r2SCAN+rVV10 predicts that Co substituting for Ge in hexagonal GeSb4Te7 (space group P-3m1) (1 in 4) has a lattice constant a of 4.250 Å, a lattice constant c of 23.92 Å, a mean distance from the doped site to its 6 nearest neighbours of 2.809 Å and a change in volume per atom of -1.833 %. r2SCAN meta-GGA gives a Sn_Al center (7-fold site) in Sr3Au2Al7 (space group C2/m, no. 12) (1 in every 21 substituted) a substitution energy of -0.1 eV.